First-principles data

crystal & symmetry & system & lab value & method & result \\
\hline
NiPt & P3m1 & -1.6% biaxial strain in the (11-20) plane & - & DFT (PBE) & cell parameter a 2.685 Å; lattice constant c 12.65 Å; calculated density 15.77 g/cc; nearest-neighbor distance averaged over all atoms 2.536 Å; minimum first-shell distance around Ni 2.423 Å; longest Ni–neighbour distance in the first coordination sphere 2.748 Å \\
SrSb2Ta2O9 & No. 139 & pressure: 4 GPa & - & r2SCAN meta-GGA & cell parameter a 3.872 Å; lattice constant c 23.55 Å; calculated density 7.873 g/cc; nearest-neighbor distance averaged over all atoms 2.075 Å; average Sb-site bond length (4 nearest neighbors) 2.223 Å \\
Co2NiZn7O10 & No. 156 & - & - & PBE+U & cell parameter a 3.274 Å; lattice constant c 26.65 Å \\
MoSiC2 & P63mc & -1% biaxial strain in the (0001) plane & - & DFT (PBEsol) & cell parameter a 3.061 Å; lattice constant c 11.17 Å; calculated density 5.423 g/cc; nearest-neighbor distance averaged over all atoms 1.916 Å; minimum first-shell distance around Si 1.858 Å; longest Si–neighbour distance in the first coordination sphere 1.940 Å \\
SnSi3Ge4 & No. 156 & +2.4% (0001) biaxial strain & - & DFT (PBE) & cell parameter a 4.154 Å; lattice constant c 26.63 Å; calculated density 4.118 g/cc; nearest-neighbor distance averaged over all atoms 2.484 Å; minimum first-shell distance around Sn 2.609 Å; longest Sn–neighbour distance in the first coordination sphere 2.686 Å \\
Hg2SnSe2Te & No. 156 & pressure: 1.5 GPa & - & DFT (PBE) & cell parameter a 4.206 Å; lattice constant c 10.22 Å; calculated density 8.538 g/cc; nearest-neighbor distance averaged over all atoms 2.930 Å; average Hg-site bond length (6 nearest neighbors) 2.956 Å \\
PtCu2 & No. 164 & +1% (0001) biaxial strain & - & DFT (PBE) & cell parameter a 2.726 Å; lattice constant c 6.341 Å; calculated density 13.11 g/cc; nearest-neighbor distance averaged over all atoms 2.583 Å; minimum first-shell distance around Cu 2.530 Å; longest Cu–neighbour distance in the first coordination sphere 2.726 Å \\
Cu2As & No. 129 & - & a = 3.788, c = 5.942 Å (Cu2Sb type) & r2SCAN meta-GGA & cell parameter a 3.779 Å; lattice constant c 5.881 Å; calculated density 7.990 g/cc; nearest-neighbor distance averaged over all atoms 2.460 Å \\
PbGe9 & No. 44 & [100] axis strained uniaxially by -4.5% & - & DFT (PBE) & cell parameter a 3.967 Å; b-axis length 20.93 Å; lattice constant c 6.017 Å; calculated density 5.722 g/cc; nearest-neighbor distance averaged over all atoms 2.505 Å; minimum first-shell distance around Pb 2.698 Å \\
W3MoSi8 & No. 10 & - & - & DFT (PBEsol) & cell parameter a 4.516 Å; b-axis length 4.525 Å; lattice constant c 7.833 Å; calculated density 9.048 g/cc; nearest-neighbor distance averaged over all atoms 2.590 Å; interaxial angle β in the conventional cell 90.14 deg \\
15R-zinc monosulfide & No. 160 & - & a = 3.82, c = 46.8 Å (15R, hexagonal axes); ZnS (wurtzite 2H, P63mc): density 4.084 g/cm³ (X-ray density) & DFT (PBEsol) & cell parameter a 3.785 Å; lattice constant c 46.45 Å; calculated density 4.210 g/cc; nearest-neighbor distance averaged over all atoms 2.319 Å \\
CoNi3SiGe3 & Pm & - & - & DFT (PBEsol) & cell parameter a 5.283 Å; b-axis length 3.323 Å; lattice constant c 5.779 Å; calculated density 7.872 g/cc; nearest-neighbor distance averaged over all atoms 2.301 Å; interaxial angle β in the conventional cell 90.13 deg \\